WO3 in P2_1/c, No. 14, oxygen self-interstitial by r²SCAN with HSE06 band edges => zero-phonon line for electron capture in charge state +1 1.58 eV, relaxation energy for electron capture in charge state +1 1.57 eV, mean phonon energy of the q → q − 1 electron-capture transition with q = +1 72 meV, configuration-coordinate crossing-point barrier for electron capture by the +1 charge state 0.00 eV